Formula; Space group; Functional; Result
monoclinic Pd₂CaNa₂O₆; #12; r²SCAN shifted to the HSE06 gap; "static refractive index n(0) 2.33; high-frequency dielectric constant ε∞ 5.42; real part of the complex refractive index at 589 nm 2.50; Δn (long-wavelength limit) 0.294; birefringence Δn at 589 nm 0.371; Abbe number Vd 8.3"
MnAu6Ga; C2/m; r2SCAN; D(EF) with spin-orbit interaction 0.30 per eV per atom
AgCu3Cl4; I-42m; r2SCAN; "density-of-states mass of conduction electrons 0.28 mₑ; effective density of states in the conduction band at 300 K 3.7e+18 cm^-3; splitting between the lowest and second-lowest conduction bands 2.88 eV; mh* 2.1 mₑ; hole DOS effective mass 3.9 mₑ; valence band effective density of states Nv at 300 K 2e+20 cm^-3"
monoclinic ZrMg₅; #12; r2SCAN; stiffness matrix element C46 11.0 GPa